First-principles data

| crystal | space group | system | measured | functional | result |
|---|---|---|---|---|---|
| corundum-type Tl2O3 | - | no spin | Tl2O3 (Ia-3): band gap 1.4 eV | PBE | calculated bandgap energy 0.00 eV |
| Ca2Mn2SnGe | P4mm | - | - | r2SCAN+rVV10 | highest magnetic moment on any atom 3.97 μ_B; net magnetization 0.00 T; FM stabilisation energy against the most favourable competing order -268 meV per magnetic atom |
| CrMn3B2 (chromium manganese boride) | Fmm2 | - | - | r²SCAN | highest magnetic moment on any atom 2.18 μ_B; net magnetization 0.27 T; absolute value of the spin polarization at EF 69 % |
| NaHoO2 | R3m | - | - | r²SCAN | volume per atom 14.0 Å³/atom |